According to r2SCAN+rVV10, 121Sb Mössbauer spectroscopy of Y<sub>6</sub>SbSe<sub>5</sub> [No. 12] has a Sb isomer shift relative to InSb of 1.83 mm/s and an eQV_zz(Sb) of 0.21 mm/s.
According to r2SCAN+rVV10, 121Sb Mössbauer spectroscopy of dicopper antimonide (Cu<sub>2</sub>Sb) [No. 12] has a Sb isomer shift relative to InSb of -1.35 mm/s, an eQV_zz(Sb) of 2.47 mm/s, an EFG tensor eigenvalue V<sub>zz</sub> for Sb of -5.63 ×10²¹ V/m² and an asymmetry parameter of the electric field gradient at Sb of 0.77.
According to r2SCAN+rVV10, 121Sb Mössbauer spectroscopy of Ba<sub>2</sub>Pd<sub>5</sub>Sb<sub>4</sub> [No. 69] has a Sb isomer shift relative to InSb of 0.86 mm/s, an eQV_zz(Sb) of -4.39 mm/s, an EFG tensor eigenvalue V<sub>zz</sub> for Sb of 10.0 ×10²¹ V/m² and an asymmetry parameter of the electric field gradient at Sb of 0.90.
According to r2SCAN, the 121Sb Mössbauer spectrum of IrSb3 [Im-3] has a Sb isomer shift relative to InSb of -0.05 mm/s, an eQV_zz(Sb) of 7.38 mm/s, an EFG tensor eigenvalue V<sub>zz</sub> for Sb of -16.8 ×10²¹ V/m² and an asymmetry parameter of the electric field gradient at Sb of 0.72.
According to r2SCAN+rVV10, 121Sb Mössbauer spectroscopy of PdAu<sub>2</sub>Bi<sub>2</sub>Sb<sub>2</sub> [No. 12] has a Sb isomer shift relative to InSb of -2.14 mm/s, an eQV_zz(Sb) of -0.78 mm/s, an EFG tensor eigenvalue V<sub>zz</sub> for Sb of 1.78 ×10²¹ V/m² and an asymmetry parameter of the electric field gradient at Sb of 0.10.
At the r2SCAN+rVV10 level, the 121Sb Mössbauer spectrum of GaSbS3 [Pnma] shows a Sb isomer shift relative to InSb of -5.98 mm/s, an eQV_zz(Sb) of 10.92 mm/s, an EFG tensor eigenvalue V<sub>zz</sub> for Sb of -24.9 ×10²¹ V/m² and an asymmetry parameter of the electric field gradient at Sb of 0.09.
At the r2SCAN level, 121Sb Mössbauer spectroscopy of CoSbTe [No. 198] shows a Sb isomer shift relative to InSb of -0.78 mm/s, an eQV_zz(Sb) of -13.40 mm/s, an EFG tensor eigenvalue V<sub>zz</sub> for Sb of 30.6 ×10²¹ V/m² and an asymmetry parameter of the electric field gradient at Sb of 0.00.
According to r2SCAN+rVV10, 121Sb Mössbauer spectroscopy of BaLaPd<sub>2</sub>Sb<sub>2</sub> [No. 164] has a Sb isomer shift relative to InSb of 1.69 mm/s, an eQV_zz(Sb) of 6.60 mm/s, an EFG tensor eigenvalue V<sub>zz</sub> for Sb of -15.1 ×10²¹ V/m² and an asymmetry parameter of the electric field gradient at Sb of 0.00.
At the r2SCAN+rVV10 level, 121Sb Mössbauer spectroscopy of La<sub>2</sub>ScSb<sub>2</sub> [No. 127] shows a Sb isomer shift relative to InSb of 1.33 mm/s, an eQV_zz(Sb) of 1.95 mm/s, an EFG tensor eigenvalue V<sub>zz</sub> for Sb of -4.44 ×10²¹ V/m² and an asymmetry parameter of the electric field gradient at Sb of 0.51.
At the r2SCAN level, 121Sb Mössbauer spectroscopy of Nb<sub>14</sub>WSb [No. 65] shows a Sb isomer shift relative to InSb of 2.79 mm/s, an eQV_zz(Sb) of -3.20 mm/s, an EFG tensor eigenvalue V<sub>zz</sub> for Sb of 7.29 ×10²¹ V/m² and an asymmetry parameter of the electric field gradient at Sb of 0.89.
At the r2SCAN level, the 121Sb Mössbauer spectrum of triclinic CuSbO3F [#2] shows a Sb isomer shift relative to InSb of 7.22 mm/s, an eQV_zz(Sb) of 8.28 mm/s, an EFG tensor eigenvalue V<sub>zz</sub> for Sb of -18.9 ×10²¹ V/m² and an asymmetry parameter of the electric field gradient at Sb of 0.25.
According to r2SCAN, 121Sb Mössbauer spectroscopy of Li<sub>3</sub>Zn<sub>2</sub>SbO<sub>6</sub> [No. 12] has a Sb isomer shift relative to InSb of 7.71 mm/s, an eQV_zz(Sb) of 0.75 mm/s, an EFG tensor eigenvalue V<sub>zz</sub> for Sb of -1.71 ×10²¹ V/m² and an asymmetry parameter of the electric field gradient at Sb of 0.79.